At the DFT-HSE06 level, interstitial oxygen near the interfaces of a HfO$_2$/SiO$_2$ bilayer dielectric on Si(110) (0.7 Å inside amorphous SiO$_2$ from interface 1 between SiO$_2$ and the upper (110) surface of Si, coordinated by 2 Si (q = 0) or 2 Si (q = -2)) (remark: one site in one model; a metastable level; its rebonding leaves an atom further out short of a bond; its depth differs with its charge; this method missed its lab check) shows a transition level above valence band of Si (-1/-2) of 1.09 eV, a transition level below conduction band of Si (-1/-2) of 0.04 eV, a transition level above valence band of amorphous SiO2 (-1/-2) of 4.65 eV, a transition level below conduction band of amorphous SiO2 (-1/-2) of 2.82 eV, a transition level above valence band of amorphous HfO2 (-1/-2) of 3.94 eV and a transition level below conduction band of amorphous HfO2 (-1/-2) of 1.61 eV.